Simulation summary

We ran ωB97X-D3(BJ) on gaseous AlH2(NMe2)⁺ (doublet, cation of: (dimethylamido)dihydridoaluminium) and found that its zero point energy (ZPE) is 2.573 eV.
We ran r²SCAN on antimony on the aluminum site (SbAl) in α-Al2O3 (R-3c) (total spin moment of 0 μB in the 0 charge state and 1 μB in the -1 charge state) (remark: such values missed their lab check) and found that its Franck–Condon energy EFC in final charge state 0, from the ground-state geometry of initial charge state -1 is 1.69 eV, its mean number of phonons emitted (Huang–Rhys factor) on relaxing in charge state 0 from the charge -1 geometry is 47, its effective vibrational energy ħΩ of the charge 0 state along the 0/-1 configuration coordinate is 30 meV, its effective vibrational energy ħΩ of the charge -1 state along the 0/-1 configuration coordinate is 27 meV and its full width at half maximum of the emission band at 0 K for hole capture at charge -1 is 0.62 eV.